First-principles data

Si–Ge oxidation reaction between HO2⁻ and the SiF3–GeH3 molecular cluster model of SiGe in aqueous solution, 1 M etchant, +3 explicit H2O, multi-step oxidation by ωB97M-V/SMD//B3LYP-D4 (remark: this method missed its lab check) => Gibbs free energy of the reactant complex relative to the separated reactants at 25 °C 18.6 kJ/mol, relative Gibbs energy of the intermediate adduct (25 °C, separated reactants taken as zero) -54.3 kJ/mol, relative free energy ΔG of transition state 2 (H transfer accompanying Ge–O formation and rupture of Si–Ge and O–O) at 25 °C with the separated reactants taken as zero -10.9 kJ/mol, G(product complex) − G(separated reactants) at 25 °C -528.5 kJ/mol
O vacancy with added N near the amorphous HfO2/amorphous In2O3 interface, 1.3 Å into the a-In2O3 from interface 1 by TASK (remark: one site in one model; a metastable level in HSE06; the glass itself may hold the carrier; includes a wider rearrangement of the stack; the same calculation in HSE06 missed its lab check) => +2/+1 trap level above the valence band edge of amorphous In2O3 1.16 eV, +1/0 trap level above the valence band edge of amorphous In2O3 1.48 eV
the fourth transition state in the aqueous cleavage of the Si-N bond of SiH(NH2)2-NHSiH3 (a cluster model of hydrogen-rich nitride or polysilazane) by acid hydrolysis with H3O⁺, 3 further explicit waters, etchant at 1 mol/L, associative path; at this point: Si-O forms by B3LYP-D4/C-PCM => Si–N_LG distance (LG: leaving group) 1.769 Å, magnitude of the imaginary vibrational frequency 101 cm-1, forming Si–O bond distance 2.538 Å, attack angle relative to the bond to the leaving group 78 deg
amorphous 2:1:1 indium-gallium-zinc oxide, O atom (of a hydroxyl; neighbours In at 2.27 Å (which has 6 O), In at 2.27 Å (5 O), In at 2.40 Å (5 O); H at 0.987 Å; 0.99 Å from the defect) at an O vacancy holding two H (charge +2; as one H on metal and a hydroxyl; the missing O was bonded to 3 In; nearest metals In at 1.9 Å, In at 2.1 Å, In at 2.3 Å, In at 3.1 Å and Ga at 3.3 Å) by r2SCAN (remark: such values missed their lab check; a learned potential made the glass; the sign means little, as η is near 1) => electric quadrupole coupling constant C_Q of the O-17 nucleus -4.84 MHz, η (EFG) 0.89